Compound & Space group & System & Method & Remark & Result \\
\hline
ZnGa2GeN4 & I-42m & - & r²SCAN & - & volume 11.4 Å³/atom \\
tetradymite-type Bi$_2$Te$_2$Se & R$\bar{3}$m & temperature: 600, bands: hse06, carriers: holes, doping: 19 & perturbation theory (r2SCAN) & - & electronic permittivity, as AMSET was given it 19.8 \\
Sr2AuGe3 & P6/mmm & - & Meep, on r2SCAN & - & wire grid's extinction ratio at 365 nm 28.5 dB; wire grid's transmittance at 365 nm 65 % \\
Zn$_2$BaN$_2$ & I4$_1$/amd & temperature: 600, bands: hse06, carriers: holes, doping: 19 & strained cells' levels (r2SCAN, without spin-orbit coupling) & - & holes' deformation potential 1.8 eV \\
Zr$_7$Ca$_2$O$_{16}$ & P$\bar{1}$ & - & HSE06 & - & calculated least direct gap 5.45 eV; calculated band gap with spin-orbit coupling 5.32 eV \\
MgSc$_3$O & Pm$\bar{3}$m & - & r²SCAN & - & density 3.24 g/cm³; cohesive energy 4.65 eV/atom; states at Fermi level 0.518 per eV per atom \\
HgAl2SiSb4 & I-42m & temperature: 600, bands: hse06, carriers: electrons, doping: 19 & strained cells' levels (r2SCAN, without spin-orbit coupling) & - & electrons' deformation potential 3.2 eV \\
MoPbO$_4$ & I4$_1$/amd & temperature: 900, bands: hse06, carriers: electrons, doping: 19 & strained cells' levels (r2SCAN, without spin-orbit coupling) & - & electrons' deformation potential 1.3 eV \\
Mn$_2$MgCaO$_4$ & Pmmn & - & r²SCAN & - & formation energy -2.41 eV/atom \\
RuPrO$_4$ & P2$_1$/c & - & r2SCAN+U, with PBEsol+U's ε∞ & - & static dielectric constant 37.8 \\
MgCu2-type Ni$_2$Y & - & - & r²SCAN & - & density 7.59 g/cm³; energy above competing phases 5 meV/atom; cohesive energy 4.84 eV/atom; states at Fermi level 0.39 per eV per atom \\
SnMgScLi$_2$Sb & P3m1 & - & HSE06 & - & net magnetic moment 0.00 μB/atom \\
AuPd$_2$Ba$_2$ & Cmce & - & GGA-PBEsol & - & formation energy -0.61 eV/atom \\
tetragonal CdSrO2 & I4_1/amd & - & Boltzmann transport at a constant relaxation time (r2SCAN's bands fitted to HSE06's, with spin-orbit coupling) & - & peak power factor with electrons at 600 K for 10 fs 6.5 μW/(cm K²); peak power factor with electrons at 600 K for 10 fs along the best axis 8.2 μW/(cm K²); peak power factor with holes at 600 K for 10 fs 113.9 μW/(cm K²); peak power factor with holes at 600 K for 10 fs along the best axis 158.5 μW/(cm K²); conductivity mass with 10²¹ holes per cm³ at 600 K 1.32 mₑ; Seebeck coefficient with 10²¹ holes per cm³ at 600 K from the bands alone 231 μV/K \\
GaInAuAgTe$_3$Se & P1 & - & HSE06 & - & calculated band gap 0.94 eV \\
YRhSi2 & Cmcm & (021) surface & r2SCAN+rVV10 & - & surface energy 1.76 J/m2 \\
NbZrAcO$_6$ & Pna2$_1$ & - & PBE0 & - & static dielectric constant 39.2 \\
In4SCl3 & Pm-3m & - & r2SCAN+rVV10 & - & volume 28.3 Å³/atom \\
NbTiLiO$_5$ & I4/m & NM calculation & r²SCAN & - & density 3.87 g/cm³; cohesive energy 6.26 eV/atom \\
InKP & C2/m & bands: hse06, direction: fastest, kelvin: 300, field: 100, length: 50, screening: 0.078 & ensemble Monte Carlo (on r2SCAN's valleys corrected by HSE06, with an input set by hand) & with an input chosen by hand, with couplings borrowed from higher states & maximum drift velocity of electrons 1.17 10⁷ cm/s; field at which electrons reach 90% of their maximum velocity 88 kV/cm; fall of the electrons' velocity between the field of its maximum and twice that field 17 %; drift velocity of electrons at 100 kV/cm 1.13 10⁷ cm/s; mean energy of electrons at 100 kV/cm 0.138 eV; mean velocity of electrons over their first 50 nm at 100 kV/cm 1.14 10⁷ cm/s \\
AgSe & Pa$\bar{3}$ & - & HSE06 & - & calculated band gap 1.87 eV \\
GaNi$_{11}$Ge$_4$Si$_2$O$_{24}$ & P$\bar{3}$m1 & - & r²SCAN & - & shear modulus 79 GPa; Young's modulus 210 GPa \\
AuSbSe & Pca2$_1$ & - & HSE06 with spin-orbit coupling where it matters, at 300 K & - & density-of-states mass of the electrons in HSE06 0.47 mₑ \\
CdCs$_2$Te$_2$ & Ibam & - & r2SCAN+rVV10 & - & density 4.69 g/cm³; energy above competing phases -42 meV/atom; cohesive energy 2.67 eV/atom \\